Calculated properties

compound & symmetry & case & method & remark & result \\
\hline
bare TiN(100) & - & reaction Mo(NtBu)2(NMe2)2 → C12H29MoN4* + H* (by C-H scission, with the H going to the surface's N; Mo(NtBu)2(NMe2)2 = bis(tert-butylimido)bis(dimethylamido)molybdenum), 1.78 nm² cell, gas at 10 Pa & transition-state theory on r2SCAN+rVV10 & this method missed its lab check on sticking probabilities; other bonds change too; the product can fall back, so it assumes a further step that takes 1 s; the product is barely a minimum; with estimated vibrations & log10 of the site-normalized net reaction rate in s⁻¹ at 150 °C, with competing channels neglected -19.9; log10 of the site-normalized net reaction rate in s⁻¹ at 250 °C, with competing channels neglected -15.8; log10 of the site-normalized net reaction rate in s⁻¹ at 350 °C, with competing channels neglected -13.0; log10 of the site-normalized net reaction rate in s⁻¹ at 450 °C, with competing channels neglected -10.9 \\
the gas-phase ion-pair formation e⁻ + WOF4(NHMe2) → WF4(NHMe2)⁺ + O⁻ + e⁻ & - & - & B2GP-PLYP-D3(BJ)//ωB97X-D3(BJ) & not checked against measurements & 0 K thermochemical threshold energy 13.22 eV \\
gaseous ScCp2 & - & name: bis(cyclopentadienyl)scandium & binary-encounter-Bethe (BEB) theory on Hartree-Fock orbitals with an ωB97M-V threshold & not checked against measurements; Hartree-Fock's electronic state may differ from DFT's & Maxwellian-averaged ionization rate coefficient at an electron temperature of 2 eV 2.2e-15 m³/s; Maxwellian-averaged ionization rate coefficient at an electron temperature of 3 eV 1.1e-14 m³/s; Maxwellian-averaged ionization rate coefficient at an electron temperature of 5 eV 4.9e-14 m³/s; Maxwellian-averaged ionization rate coefficient at an electron temperature of 10 eV 2e-13 m³/s \\
gas-phase reaction SiH2(SMe2) → SiH2 + Me2S & - & - & ωB97M-V//PBE0-D3(BJ) & not checked against measurements & bond dissociation enthalpy (BDE) at 298 K 110.1 kJ mol⁻¹; reaction Gibbs energy, Δ_rG, at T = 298 K and p = 1 bar 68 kJ mol⁻¹; reaction Gibbs energy, Δ_rG, at T = 500 K and p = 1 bar 39 kJ mol⁻¹; reaction Gibbs energy, Δ_rG, at T = 700 K and p = 1 bar 12 kJ mol⁻¹ \\
fluorite-type CoSi2 & - & C incorporated on the Si sublattice & DFT-r2SCAN & not checked against measurements & lowest principal elastic dipole moment (positive sign: defect expands the lattice) -13.2 eV; intermediate eigenvalue of the elastic dipole tensor (positive for lattice expansion) -13.2 eV; maximum eigenvalue of the elastic dipole tensor P_ij (positive = expansive) 2.4 eV \\
free-standing (111) slab of polar orthorhombic (Pca21) ZrO2 with 5 cation layers & - & polar c axis, coverage of 1 HCl per 46 Å² on each face & r2SCAN+rVV10 & not checked against measurements; it may have no barrier to the lower form; sensitive to the arrangement of H; only metastable; the k-mesh can miss a band edge & EA (bulk band edge, positive polar face) 2.05 eV; electron affinity from the bulk CBM at the negative polar surface 4.56 eV \\
monoclinic HfO2 & P21/c & interstitial Ta, net spin 1 μB at charge +2 and 0 μB at charge +1 & DFT-r2SCAN & such values missed their lab check & PL FWHM (0 K, electron capture, initial charge +2) 0.42 eV \\
In-Ga-Zn oxide (amorphous, 1:2:1 metal atomic ratio) & - & O atom (bonded to 1 In and 2 Ga; 3.50 Å from the defect) at an O vacancy (charge +2; the missing O was bonded to 1 In and 2 Ga; nearest metals Ga at 2.0 Å, In at 2.4 Å, Ga at 2.6 Å, Zn at 2.6 Å and In at 3.2 Å) & HSE06 on r2SCAN geometries & such values missed their lab check; a learned potential made the glass; includes a lasting rearrangement of the glass & C_Q(¹⁷O) 3.95 MHz \\
polar orthorhombic (Pca21) ZrO2 with Sb on 6.25% of the cation sites and compensating vacancies on 1.56% of the O sites & - & stress-free, one quasi-random Zr30Sb2O63 cell, uniform polarization reversal through the tetragonal structure & DFT-r2SCAN & not checked against measurements & ferroelectric switching barrier 42.6 meV per formula unit; energy difference between the reversed and initial states at fixed dopant positions 32.0 meV per formula unit; spontaneous polarization P_s (half the switched charge along c) 42.8 μC/cm² \\
the reaction TiCpCl3(g) + 7/4 Si2H6(g) → TiSi2(s) + 3/2 SiCl2(g) + 5/2 C2H4(g) + 11/4 H2(g) & - & - & rev-vdW-DF2 & this method missed its lab check, putting depositions too far uphill & reaction energy from total electronic energies 2.17 eV; reaction free energy at 200 °C with each gas at 1 bar -0.25 eV; reaction free energy at 300 °C with each gas at 1 bar -0.77 eV; reaction free energy at 400 °C with each gas at 1 bar -1.27 eV \\
SiH3Cl* → SiH2Cl* + H* on the Si-terminated TaSi2(10-12) surface & - & - & harmonic transition-state theory on rev-vdW-DF2 & this method missed its lab check on barriers; it probably has a faster way to split & log10 of the rate constant of the forward reaction in s⁻¹ at 200 °C 13.0; log10 of the rate constant of the forward reaction in s⁻¹ at 300 °C 13.1; log10 of the rate constant of the forward reaction in s⁻¹ at 400 °C 13.1; 300 °C reverse rate constant per site at unit coverages, log10(k/s⁻¹) 9.5; common logarithm of the reaction probability per molecule striking the surface from the gas at 300 °C 0.0 \\
α-GeSe & Pnma & interstitial Al & r2SCAN+rVV10 & - & Bader charge of the Al atom in charge state +3 2.24 e; Bader charge of the Al atom in charge state +1 2.04 e \\